With DFT-r2SCAN, we obtain for Li3Hg2SbO6 [C2/m] a m*$_h$,b of 0.99 m_e, a hole eff. mass (20° from a) of 1.4 m_e and a m* of holes at 20° from the normal to (001) of 2.9 m_e.
Calculations on Ga2(HPO3)3 [P63/m] with DFT-r2SCAN yield a G of 22.7 GPa, an E of 56.0 GPa, a Poisson's ratio σ of 0.23, a calculated density of 3.18 g/cm3, a bulk modulus −V(∂P/∂V) of 29.9 GPa and an elastic anisotropy index Aᵁ of 2.3.
With DFT-r2SCAN, we obtain for PbAcTaO$_6$ [P$\bar{3}$1c, trigonal] an average electron effective mass of 0.62 m_e.
With r2SCAN+rVV10, we obtain for HgS [P6$_3$/m, hexagonal] a density of states at the Fermi level with spin-orbit coupling of 0.003 per eV per atom.
Calculations on Ni$_2$Mn$_3$Ti(PO$_4$)$_6$ [P1, triclinic] with r2SCAN+U yield an average Ni Bader charge of 1.46 e, an average Mn Bader charge of 2.04 e, an average Ti Bader charge of 2.49 e, an average P Bader charge of 3.90 e and an average O Bader charge of -1.46 e.
Calculations on PrCuGe$_2$ [Cmcm, orthorhombic] with DFT-r2SCAN yield a stiffness matrix element C$_{11}$ of 131 GPa, a stiffness matrix element C$_{12}$ of 61.8 GPa, a stiffness matrix element C$_{13}$ of 61.7 GPa, a stiffness matrix element C$_{22}$ of 173 GPa, a stiffness matrix element C$_{23}$ of 78.9 GPa and a stiffness matrix element C$_{33}$ of 132 GPa.
With r2SCAN+rVV10, we obtain for Ba$_6$BiAs$_2$Cl$_3$ [C2/m, monoclinic] an enthalpy of formation of -1.96 eV atom⁻¹.
With DFT-HSE06, we obtain for EuYbCd$_2$Sn$_2$ [P3m1, trigonal] a theoretical E$_{gap}$ of 0.00 eV.